amorphous Al2O3 bearing 7.2 OH groups per square nanometer, surface Al atom (bonded to 5 O, and to N of the adsorbate; 1.8 Å below the adsorbate-free surface's top heavy atom) beside intact adsorbed SiH(NMe2)3, surface concentration Γ = 0.90 nm⁻² | r²SCAN+rVV10 (remark: one small patch, and a learned potential made the glass; the surface is metastable, as it has a lower form) | shortest bond length Al-O 1.82 Å | longest bond length Al-O 2.24 Å | bond length Al-N (to the adsorbate) 2.14 Å